First-principles data

1. the gas-phase reaction Mo(CO)5(SMe2) → Mo(CO)4(SMe2) + CO: a collision-limit estimate on CCSD(T)//PBE0-D3(BJ) (remark: not checked against measurements) log10 of the upper-bound first-order rate constant (s⁻¹) in the high-pressure limit at 200 °C 1.8, log10 of the upper-bound first-order rate constant (s⁻¹) in the high-pressure limit at 300 °C 4.7, log10 of the upper-bound first-order rate constant (s⁻¹) in the high-pressure limit at 400 °C 6.6
2. gas-phase reaction GaHI2 → GaI2 + H: a collision-limit estimate on ωB97M(2)//PBE0-D3(BJ) (remark: not checked against measurements) log10 of the upper-bound first-order rate constant (s⁻¹) in the high-pressure limit at 200 °C -16.9, log10 of the upper-bound first-order rate constant (s⁻¹) in the high-pressure limit at 300 °C -11.1, log10 of the upper-bound first-order rate constant (s⁻¹) in the high-pressure limit at 400 °C -7.0
3. the gas-phase reaction AlMe2(CH2SiMe3) → AlMe2 + CH2SiMe3: a collision-limit estimate on CCSD(T)//PBE0-D3(BJ) (remark: not checked against measurements) log10 of the upper-bound first-order rate constant (s⁻¹) in the high-pressure limit at 200 °C -19.1, log10 of the upper-bound first-order rate constant (s⁻¹) in the high-pressure limit at 300 °C -12.3, log10 of the upper-bound first-order rate constant (s⁻¹) in the high-pressure limit at 400 °C -7.5
4. gas-phase reaction Cu(triaz) → Cu + triaz, triaz: 1,3-diisopropyltriazenido: a collision-limit estimate on r²SCAN-D4//PBE0-D3(BJ) (remark: not checked against measurements) log10 of the upper-bound first-order rate constant (s⁻¹) in the high-pressure limit at 200 °C -10.8, log10 of the upper-bound first-order rate constant (s⁻¹) in the high-pressure limit at 300 °C -5.9, log10 of the upper-bound first-order rate constant (s⁻¹) in the high-pressure limit at 400 °C -2.5
5. gas-phase reaction YCp2(vinyl) → YCp2 + vinyl: a collision-limit estimate on r²SCAN-D4//PBE0-D3(BJ) (remark: not checked against measurements) log10 of the upper-bound first-order rate constant (s⁻¹) in the high-pressure limit at 200 °C -16.7, log10 of the upper-bound first-order rate constant (s⁻¹) in the high-pressure limit at 300 °C -10.5, log10 of the upper-bound first-order rate constant (s⁻¹) in the high-pressure limit at 400 °C -6.2
6. gas-phase reaction ZnMe(OH) → ZnMe + OH: a collision-limit estimate on CCSD(T)//PBE0-D3(BJ) (remark: not checked against measurements) log10 of the upper-bound first-order rate constant (s⁻¹) in the high-pressure limit at 200 °C -31.5, log10 of the upper-bound first-order rate constant (s⁻¹) in the high-pressure limit at 300 °C -23.1, log10 of the upper-bound first-order rate constant (s⁻¹) in the high-pressure limit at 400 °C -17.1
7. gas-phase reaction InMe(OMe)2 → InMe(OMe) + OMe: a collision-limit estimate on PBE0-D3(BJ) (remark: not checked against measurements) log10 of the upper-bound first-order rate constant (s⁻¹) in the high-pressure limit at 200 °C -12.1, log10 of the upper-bound first-order rate constant (s⁻¹) in the high-pressure limit at 300 °C -6.7, log10 of the upper-bound first-order rate constant (s⁻¹) in the high-pressure limit at 400 °C -2.9
8. gas-phase reaction [PbMe2]2 → 2 PbMe2: a collision-limit estimate on ωB97M-V//PBE0-D3(BJ) (remark: not checked against measurements; at the collision or kT/h limit) log10 of the upper-bound first-order rate constant (s⁻¹) in the high-pressure limit at 300 °C 13.1, log10 of the upper-bound first-order rate constant (s⁻¹) in the high-pressure limit at 400 °C 13.1
9. the gas-phase reaction GeF4(SMe2) → GeF4 + Me2S: a collision-limit estimate on PBE0-D3(BJ) (remark: not checked against measurements) log10 of the upper-bound first-order rate constant (s⁻¹) in the high-pressure limit at 200 °C 12.4
10. gas-phase reaction GaF2Cl → GaF2 + Cl: a collision-limit estimate on ωB97M(2)//PBE0-D3(BJ) (remark: not checked against measurements) log10 of the upper-bound first-order rate constant (s⁻¹) in the high-pressure limit at 200 °C -27.4, log10 of the upper-bound first-order rate constant (s⁻¹) in the high-pressure limit at 300 °C -19.7, log10 of the upper-bound first-order rate constant (s⁻¹) in the high-pressure limit at 400 °C -14.3
11. gas-phase reaction Cd(OiPr)2 → Cd(OiPr) + OiPr: a collision-limit estimate on CCSD(T)//PBE0-D3(BJ) (remark: not checked against measurements) log10 of the upper-bound first-order rate constant (s⁻¹) in the high-pressure limit at 200 °C -13.4, log10 of the upper-bound first-order rate constant (s⁻¹) in the high-pressure limit at 300 °C -7.6, log10 of the upper-bound first-order rate constant (s⁻¹) in the high-pressure limit at 400 °C -3.5
12. the gas-phase reaction BiI2 → BiI + I: a collision-limit estimate on r²SCAN-D4//PBE0-D3(BJ) (remark: not checked against measurements; spin-orbit coupling is treated only roughly) log10 of the upper-bound first-order rate constant (s⁻¹) in the high-pressure limit at 200 °C -2.7, log10 of the upper-bound first-order rate constant (s⁻¹) in the high-pressure limit at 300 °C 0.4, log10 of the upper-bound first-order rate constant (s⁻¹) in the high-pressure limit at 400 °C 2.6